Computed values

Interstitial Bi (Bi_i) diffusion in tantalum nitride (Ta5N6) [P63/mcm] was studied in DFT (r2SCAN) (remark: not checked against measurements; the ideal crystal is unstable in this method; a lower path may be missing; may be a little too low, as the path may rely on the cell's periodic images), where its migration barrier (within the (001) plane) equals 3.34 eV, its upper bound on the migration barrier (in all three dimensions) equals 7.04 eV, its solution energy at the highest saddle (against bulk Bi) equals 11.41 eV and its migration barrier as a true interstitial, never resting on a host atom's site equals 13.02 eV.

Within optB86b-vdW on r2SCAN geometries, Cu diffusion via vacancies in tantalum nitride (TaN) [P-62m] (Ta-site substitutional–vacancy pair, vacancy also on the Ta site) (remark: not checked against measurements; activation energies built on it missed their lab check) is found to have a migration barrier (along [001]) of 3.59 eV, a upper bound on the migration barrier (within the (001) plane) of 4.03 eV, a upper bound on the migration barrier (in all three dimensions) of 4.35 eV and a top of the highest hop in which the guest moves (above the lowest guest-vacancy pair) of 0.54 eV.

Interstitial W (W_i) diffusion in molybdenum phosphide (MoP) [P-6m2] was studied in HSE06 on r2SCAN geometries (remark: not checked against measurements; a lower path may be missing; a hybrid on so coarse a k-mesh is unreliable in a metal), where its migration barrier (within the (001) plane) equals 0.72 eV.

Within DFT (r2SCAN), Ca diffusion via vacancies in nickel monosilicide (NiSi) [Pnma] (replacing silicon, paired with a silicon vacancy, b the shortest and c the longest axis) (remark: not checked against measurements; an upper bound; activation energies built on it missed their lab check) is found to have a migration barrier (along [010]) of 1.56 eV, a upper bound on the migration barrier (in all three dimensions) of 1.78 eV and a top of the highest hop in which the guest moves (above the lowest guest-vacancy pair) of 1.30 eV.

Within optB86b-vdW on r2SCAN geometries, K diffusion via vacancies in titanium aluminum nitride (Ti2AlN) [P63/mmc] (Al-site substitutional–vacancy pair, vacancy also on the Al site) (remark: not checked against measurements; activation energies built on it missed their lab check) is found to have a migration barrier (within the (001) plane) of 1.02 eV and a top of the highest hop in which the guest moves (above the lowest guest-vacancy pair) of 1.02 eV.

Within DFT (r2SCAN), Hf migration by the vacancy mechanism in Ti2CN [I41/amd] (an ordered alloy, on Ti's site, paired with a vacancy of Ti) (remark: not checked against measurements; activation energies built on it missed their lab check) is found to have a migration barrier (along [100]) of 4.67 eV, a upper bound on the migration barrier (in all three dimensions) of 5.28 eV and a top of the highest hop in which the guest moves (above the lowest guest-vacancy pair) of 4.45 eV.

Interstitial Cu (Cu_i) diffusion in cubic calcium fluoride (path: the lowest for long-range travel, charge +2) was studied in DFT (r2SCAN) (remark: not checked against measurements), where its migration barrier equals 2.06 eV.

Mn migration by the vacancy mechanism in TiSi [Pnma] (on Ti's site, paired with a vacancy of Ti, axes b < c < a) was studied in RPBE on r2SCAN geometries (remark: not checked against measurements; activation energies built on it missed their lab check), where its migration barrier (along [010]) equals 2.95 eV, its upper bound on the migration barrier (in all three dimensions) equals 3.37 eV and its top of the highest hop in which the guest moves (above the lowest guest-vacancy pair) equals 1.90 eV.

Within DFT (r2SCAN), Ge diffusion via vacancies in ruthenium aluminide (RuAl) [Pm-3m] (starting from an Ge_Ru–V_Ru pair, whose minimum-energy arrangement puts Ge on the Al sublattice) (remark: not checked against measurements; an upper bound; activation energies built on it missed their lab check) is found to have a migration barrier (in all three dimensions) of 2.31 eV and a top of the highest hop in which the guest moves (above the lowest guest-vacancy pair) of 1.95 eV.

Within rev-vdW-DF2, diffusion of the interstitial H along the coincidence interface of tetragonal MoSi2(110) with two sheets of graphene (graphene strained by 2.1% and 1.8% to fit a 4:13 surface-cell match at 13.9° rotation) (remark: the same calculation in r2SCAN missed its lab check; an idealized interface) is found to have a migration barrier (along [-111]) of 0.66 eV, a migration barrier (in the plane, perpendicular to [-111]) of 0.66 eV, a migration barrier in the easiest direction minus the bulk's of 0.31 eV and a migration barrier in the easiest direction minus the bulk's, plus the segregation energy of -0.88 eV.

In migration by the interstitial mechanism in HfN [Fm-3m] was studied in optB86b-vdW on r2SCAN geometries (remark: not checked against measurements), where its migration barrier (in all three dimensions) equals 3.15 eV, its solution energy at the highest saddle (against bulk In) equals 16.03 eV, its energy of the true interstitial above the lowest form, where it takes a host atom's site equals 2.83 eV and its migration barrier as a true interstitial, never resting on a host atom's site equals 0.32 eV.

diffusion of the O vacancy in bulk monoclinic ZrO2 (with charge 0) was studied in DD-PBE0 (remark: the same calculation in r2SCAN missed its lab check; not relaxed in its magnetic state), where its migration barrier equals 1.71 eV.

Li diffusion via vacancies in zirconium disilicide (ZrSi2) [Cmcm] (Si-site substitution with a V_Si partner, c < a < b setting) was studied in optB86b-vdW on r2SCAN geometries (remark: not checked against measurements; activation energies built on it missed their lab check), where its migration barrier (along [001]) equals 1.05 eV, its upper bound on the migration barrier (within the (010) plane) equals 1.12 eV, its upper bound on the migration barrier (in all three dimensions) equals 1.80 eV and its top of the highest hop in which the guest moves (above the lowest guest-vacancy pair) equals 0.90 eV.

Within DFT (r2SCAN), interstitial Be (Be_i) diffusion in rhodium silicide (RhSi) [Pnma] (short axis b, intermediate axis a, long axis c) (remark: not checked against measurements) is found to have a migration barrier (within the (100) plane) of 1.67 eV, a migration barrier (in all three dimensions) of 1.86 eV and a solution energy at the highest saddle (against bulk Be) of 1.92 eV.

Within DFT (r2SCAN), interstitial Ti (Ti_i) diffusion in ruthenium monosilicide (RuSi) [Pm-3m] (remark: not checked against measurements) is found to have a migration barrier (in all three dimensions) of 2.39 eV, a solution energy at the highest saddle (against bulk Ti) of 7.90 eV, an energy of the true interstitial above the lowest form, where it takes a host atom's site of 1.93 eV and a migration barrier as a true interstitial, never resting on a host atom's site of 0.71 eV.

K diffusion via vacancies in tungsten disilicide (WSi2) [I4/mmm] (Si-site substitutional–vacancy pair, vacancy also on the Si site) was studied in DFT (r2SCAN) (remark: not checked against measurements; activation energies built on it missed their lab check), where its migration barrier (within the (001) plane) equals 1.55 eV, its upper bound on the migration barrier (in all three dimensions) equals 2.45 eV and its top of the highest hop in which the guest moves (above the lowest guest-vacancy pair) equals 0.30 eV.

diffusion of the pair of substitutional C and a vacancy on Si sites along the coincidence interface of tetragonal WSi2(110) with Ti-terminated TiN(111) (matched at 4:9 surface cells, rotated by 0.2°, TiN strained by 1.2% and 0.4%) was studied in RPBE (remark: the same calculation in r2SCAN missed its lab check; an idealized interface), where its migration barrier (along [-111]) equals 1.96 eV, its migration barrier (in the plane, perpendicular to [-111]) equals 1.96 eV, its migration barrier in the easiest direction minus the bulk's equals 0.17 eV and its migration barrier in the easiest direction minus the bulk's, plus the segregation energy equals -0.90 eV.

Within r2SCAN+rVV10, diffusion of the interstitial H in bulk C54 TiSi2 (remark: the same calculation in r2SCAN missed its lab check) is found to have a migration barrier of 0.40 eV.

Na diffusion via vacancies in silver (Ag) [Fm-3m] (Ag-site substitutional–vacancy pair, vacancy also on the Ag site) was studied in DFT (r2SCAN) (remark: not checked against measurements), where its migration barrier (in all three dimensions) equals 0.58 eV, its top of the highest hop in which the guest moves (above the lowest guest-vacancy pair) equals 0.20 eV and its solute-vacancy binding energy (positive if they attract) equals 0.09 eV.

Within RPBE, diffusion of the interstitial C along the coincidence interface of Al3Sc(111) with Ta-terminated WC-type TaN(0001) (matched at 1:4 surface cells, rotated by 0°, TaN strained by -1.6% and -1.6%) (remark: the same calculation in r2SCAN missed its lab check; an idealized interface) is found to have a migration barrier (along [10-1]) of 1.75 eV, a migration barrier (along [-12-1]) of 1.75 eV, a migration barrier in the easiest direction minus the bulk's of -0.01 eV and a migration barrier in the easiest direction minus the bulk's, plus the segregation energy of -0.61 eV.

Within DFT (r2SCAN), interstitial In (In_i) diffusion in titanium aluminum carbide (Ti2AlC) [P63/mmc] (remark: not checked against measurements) is found to have a migration barrier (within the (001) plane) of 0.78 eV, a upper bound on the migration barrier (in all three dimensions) of 9.51 eV and a solution energy at the highest saddle (against bulk In) of 1.58 eV.

S migration by the vacancy mechanism in 3C-SiC [F-43m] (path: the lowest for long-range travel, on Si's site, paired with a vacancy of Si, charge 0) was studied in DFT (r2SCAN) (remark: not checked against measurements), where its migration barrier equals 4.61 eV, its migration volume (positive if pressure raises the barrier) equals 1.3 Å³, its slope of the migration barrier with tensile biaxial strain in the (001) plane (minimum over orientations) equals -138 meV/%, its slope of the migration barrier with tensile biaxial strain in the (001) plane (maximum over orientations) equals 203 meV/%, its slope of the migration barrier with tensile strain under uniaxial stress along [110] (minimum over orientations) equals -86 meV/% and its slope of the migration barrier with tensile strain under uniaxial stress along [110] (maximum over orientations) equals 163 meV/%.

Ta diffusion via vacancies in molybdenum mononitride (MoN) [Pnma] (Mo-site substitution plus Mo vacancy, b < c < a cell convention) was studied in DFT (r2SCAN) (remark: not checked against measurements; the perfect host can distort, which makes this less sure; a lower path may be missing; activation energies built on it missed their lab check), where its migration barrier (along [100]) equals 2.99 eV, its upper bound on the migration barrier (in all three dimensions) equals 3.00 eV and its top of the highest hop in which the guest moves (above the lowest guest-vacancy pair) equals 2.68 eV.

Within optB86b-vdW on r2SCAN geometries, Ta migration by the interstitial mechanism in ZrB2 [P6/mmm] (remark: not checked against measurements) is found to have a migration barrier (within the (001) plane) of 1.69 eV and a upper bound on the migration barrier (in all three dimensions) of 2.07 eV.

diffusion of the Al self-interstitial along the coincidence interface of RuAl(110) with N-terminated TiN(111) (13:21 coincidence cell, rotation angle 11.3°, TiN strained by 1.7% and -1.2%) was studied in RPBE (remark: the same calculation in r2SCAN missed its lab check; an idealized interface), where its migration barrier (along [001]) equals 1.69 eV and its migration barrier (along [1-10]) equals 1.69 eV.

K diffusion via vacancies in niobium nitride (Nb4N3) [I4/mmm] (Nb-site substitutional–vacancy pair, vacancy also on the Nb site) was studied in PBEsol on r2SCAN geometries (remark: not checked against measurements; activation energies built on it missed their lab check), where its migration barrier (within the (001) plane) equals 3.80 eV, its upper bound on the migration barrier (in all three dimensions) equals 4.87 eV and its top of the highest hop in which the guest moves (above the lowest guest-vacancy pair) equals 2.98 eV.

Within RPBE on r2SCAN geometries, interstitial Cd (Cd_i) diffusion in trinickel silicide (Ni3Si) [Pm-3m] (remark: not checked against measurements) is found to have a migration barrier (in all three dimensions) of 1.75 eV and a solution energy at the highest saddle (against bulk Cd) of 6.50 eV.

Within DFT (r2SCAN), V migration by the vacancy mechanism in PtAl2 [Fm-3m] (on Al's site, paired with a vacancy of Al) (remark: not checked against measurements; activation energies built on it missed their lab check) is found to have a migration barrier (in all three dimensions) of 1.12 eV and a top of the highest hop in which the guest moves (above the lowest guest-vacancy pair) of 0.95 eV.

Within optB86b-vdW on r2SCAN geometries, Ta diffusion via vacancies in Os-Al compound OsAl [Pm-3m] (Al-site substitutional–vacancy pair, vacancy also on the Al site) (remark: not checked against measurements; activation energies built on it missed their lab check) is found to have a migration barrier (in all three dimensions) of 4.76 eV and a top of the highest hop in which the guest moves (above the lowest guest-vacancy pair) of 4.76 eV.

Interstitial Au (Au_i) diffusion in tetragonal germanium dioxide (path: the lowest for long-range travel along one line, charge +3) was studied in hybrid DFT (HSE06) (remark: not checked against measurements), where its migration barrier equals 0.94 eV, its migration volume (positive if pressure raises the barrier) equals 3.5 Å³, its slope of the migration barrier with tensile biaxial strain in the (001) plane equals -379 meV/% and its slope of the migration barrier with tensile strain under uniaxial stress along [100] equals -104 meV/%.

Within RPBE, diffusion of the substitutional Cl–V_Ir complex along the [1-10]-axis Σ3 (112) symmetric tilt grain boundary of IrAl (CsCl type) (remark: not checked against measurements; a lower path may exist) is found to have a migration barrier (along [1-10]) of 4.64 eV.

Within hybrid DFT (HSE06), Ge migration by the interstitial mechanism in cubic Sc2O3 [Ia-3] (path: the lowest for long-range travel, charge 0) (remark: not checked against measurements) is found to have a migration barrier of 1.41 eV, a migration volume (positive if pressure raises the barrier) of 5.0 Å³, a slope of the migration barrier with tensile biaxial strain in the (001) plane (minimum over orientations) of -178 meV/%, a slope of the migration barrier with tensile biaxial strain in the (001) plane (maximum over orientations) of 97 meV/%, a slope of the migration barrier with tensile strain under uniaxial stress along [110] (minimum over orientations) of -68 meV/% and a slope of the migration barrier with tensile strain under uniaxial stress along [110] (maximum over orientations) of 103 meV/%.